We ran r²SCAN+rVV10 on the Ag(001)/P4mm-PbTiO<sub>3</sub>(001)/Ag(001) junction in short circuit (17 cation planes thick, ending in PbO, fcc Ag strained to fit the film, abrupt single-domain model, planes counted from the interface that the polarization points away from) (remark: not checked against measurements; the electrode is strained by up to 5.0%) and found that its mean QTAIM charge of the cations in cation plane 13 is 1.44 e, its mean QTAIM charge of the cations in cation plane 14 is 2.31 e, its mean QTAIM charge of the cations in cation plane 15 is 1.43 e, its mean QTAIM charge of the cations in cation plane 16 is 2.30 e and its mean QTAIM charge of the cations in cation plane 17 is 1.14 e.
When the gas-phase dissociation InMeF(dmp)⁺ → InMe(dmp) + F⁺ (dmp: 3-dimethylaminopropyl) is calculated with ωB97M-V//ωB97X-D3(BJ) (remark: not checked against measurements), the energy of dissociation at 0 K is 15.19 eV.
We ran r²SCAN+rVV10 on a C atom (in C11H24HfN3; bonded to H, 2 C and Hf; one of 5 alike) of reacted HfCp(NMe2)3 (split into C9H17HfN2 (on O) and C2H7N (with H from the slab, with no bond to the surface)) on am-HfO<sub>2</sub> with a surface OH concentration of 6.7 per nm² (adsorbed at a surface density of 0.84 × 10¹⁴ per cm²) (remark: one small patch, and a learned potential made the glass; other products may be lower) and found that its bonded C–H distance is 1.08 angstrom, its min. C-C bond distance is 1.40 angstrom, its upper end of the C–C bond-length range is 1.41 angstrom, its bonded C–Hf distance is 2.67 angstrom and its height z (z = 0 at the top heavy atom of the adsorbate-free surface) is 1.3 angstrom.
When the reaction CCCHCHCC* + O* → CCCHCCC* + OH* on the Mo(321) surface is calculated with rev-vdW-DF2 (remark: not checked against measurements), the energy of reaction with all species adsorbed separately is 0.86 eV.
When a C atom (in CH3Cl2Si; bonded to 3 H and Si) of reacted SiMeCl3 (split into CH3Cl2Si (on Ir and O) and Cl (on Ir)) on Ir(111), with a quarter layer of O in fcc hollows (2×2) (coverage 0.98 per nm²) is calculated with RPBE ΔSCF on r²SCAN+rVV10 geometries (remark: its lab check passed, but had no case like this; other products may be lower), the carbon 1s electron binding energy below the Fermi level after calibration against a single experimental peak is 283.86 eV.
When the Cr–Tc pair (neutral atoms, isolated) (vs. E<sub>cm</sub>, classical scattering on the repulsive part of V(r), lowest state found) is calculated with scalar-relativistic PBE0 (remark: not checked against measurements), the momentum-transfer cross section at 100 eV is 3.51 Å², the momentum-transfer cross section at 300 eV is 2.31 Å², the momentum-transfer cross section at 1000 eV is 1.34 Å² and the momentum-transfer cross section at 3000 eV is 0.700 Å².
We ran ωB97M-V/SMD//B3LYP-D4 on the intermediate in the aqueous oxidation of the Si-C bond of Si(OH)3-CH3 (a cluster model of a low-k organosilicate) by H2O2 (3 further explicit waters, etchant at 1 mol/L, multistep oxidation; at this point: adduct) and found that its Si(central)–C(leaving) Wiberg index is 0.76, its IAO net charge q(Si) of the central atom is 1.77 e and its intrinsic atomic orbital (IAO) charge of the departing carbon is -0.92 e.
We ran LAK on r²SCAN geometries on an O atom (bonded to 3 Ga; to 3 Ga and 1 Zn without the defect; 2.89 Å from the defect) at an O vacancy holding one H (charge +1; as H on metal; the missing O was bonded to 1 In and 2 Ga; nearest metals Zn at 2.0 Å, In at 2.3 Å, Ga at 2.7 Å, Ga at 3.1 Å and Ga at 3.4 Å) in In-Ga-Zn oxide (amorphous, 1:4:1 metal atomic ratio) (remark: such values missed their lab check; a learned potential made the glass; includes a lasting rearrangement of the glass) and found that its electric quadrupole coupling constant C_Q of the O-17 nucleus is 4.83 MHz.
We ran ωB97M-V//ωB97X-D3(BJ) on the gas-phase dissociative ionization e⁻ + SeCl(SMe) → Se(SMe) + Cl⁺ + 2 e⁻ (remark: not checked against measurements) and found that its thermochemical onset at 0 K is 15.36 eV.
When the dissociation of Al(N(CH<sub>3</sub>)<sub>2</sub>)3Cl* into Al(N(CH<sub>3</sub>)<sub>2</sub>)3* and Cl* on Al-terminated γ-TiAl(110) is calculated with harmonic transition-state theory on optB88-vdW//rev-vdW-DF2 (remark: the same calculation in rev-vdW-DF2 missed its lab check on barriers), the log10 of the forward rate constant in s⁻¹ at 200 °C is 3.8, the log10 of the forward rate constant in s⁻¹ at 300 °C is 5.5, the log10 of the forward rate constant in s⁻¹ at 400 °C is 6.8 and the log10 of the reverse rate constant in s⁻¹ at 300 °C, per site at unit coverages is 5.6.
When the etch step (*N)2SiF2 + HCl(g) → (*N)SiClF2 + *NH (HCl breaking the Si-N back bond; once the site has reacted with 1 HF; the site also has a dative bond to *NH) on amorphous Si3N4 with 4.3 NH2 and 4.3 NH per nm² (at the Si that starts bonded to F at 1.64, F at 1.68, N at 1.86, N at 1.96 and N at 1.97 Å, whose 1.86 Å bond breaks, 1.16 nm² cell) is calculated with HSE06-D3(BJ)//r²SCAN+rVV10 (remark: one patch of a glass that a learned potential made; one site of one small amorphous model; the saddle covers only a later part of the step; the surface is metastable, as it has a lower form), the calculated energy gap E<sub>g</sub> of the thin slab with its surface states at the transition state is 4.60 eV.
When the 13 non-hydroxyl O atoms (those within 4 Å of the defect) at interstitial H (charge -1; as a hydroxyl; nearest metals Zn at 2.7 Å, Ga at 2.7 Å, Zn at 2.7 Å, In at 2.8 Å and In at 3.0 Å) in amorphous In-Ga-Zn oxide (In:Ga:Zn = 4:2:3) is calculated with r²SCAN (remark: not checked against measurements; a learned potential made the glass; metals trap two of the electrons, and in HSE06 such forms are almost never as stable as charge +1; includes a lasting rearrangement of the glass; without the cell's charged background, about 0.2 eV higher per unit of positive charge), the mean initial-state O 1s core-level shift (CLS) in binding energy vs. the same atoms without the defect is -0.04 eV.
We ran r²SCAN on F interstitial in low-density amorphous InGaZnO<sub>4</sub> (5.24 g/cm³) (q = -1, Ga–F–Zn bridging fluoride, 1.85 Å to Ga and 2.17 Å to Zn) (remark: a learned potential made the glass) and found that its largest harmonic vibrational wavenumber with only the defect atoms free to move is 480 cm-1 and its net charge on that F (Bader partitioning) is -0.80 e.
When a Br atom (bonded to Hf; accepting an H bond from O; one of 4 alike) of intact adsorbed HfBr4 on (111) face of TiN with a full O adlayer, one-third H-capped, occupying the positions of the missing next N layer (adsorbed at a surface density of 1.08 × 10¹⁴ per cm²) is calculated with RPBE ΔSCF on r²SCAN+rVV10 geometries (remark: not checked against measurements; an idealized termination), the Br 3d5/2 BE shift (after adding the work function of the surface without adsorbates, reference: Br attached to Hf in HfBr<sub>4</sub> vapor) is -3.73 eV.
We ran r²SCAN on an O atom (neighbours Ga at 1.81 Å (which has 4 O), Ga at 1.87 Å (5 O), Zn at 2.13 Å (4 O); 2.39 Å from the defect) at interstitial H (charge 0; as H on metal; nearest metals Zn at 1.8 Å, Zn at 1.9 Å, Zn at 2.8 Å, Zn at 3.1 Å and Ga at 3.3 Å) in amorphous Ga-Zn-O with Ga:Zn = 2:1 (remark: a learned potential made the glass; this form is never the stable one in HSE06) and found that its ¹⁷O isotropic hyperfine coupling constant is -38.0 MHz, its ¹⁷O hyperfine tensor eigenvalue closest to zero is -28.0 MHz, its oxygen-17 principal hyperfine parameter A of intermediate magnitude is -28.1 MHz and its ¹⁷O hyperfine tensor eigenvalue of greatest magnitude is -57.7 MHz.
We ran scalar-relativistic LDA on the K–Lu pair (neutral atoms, isolated) (lowest-lying state found, central collision (b = 0), energy in the centre-of-mass frame) (remark: not checked against measurements) and found that its distance of closest approach at 1000 eV is 0.594 angstrom and its distance of closest approach at 3000 eV is 0.4242 angstrom.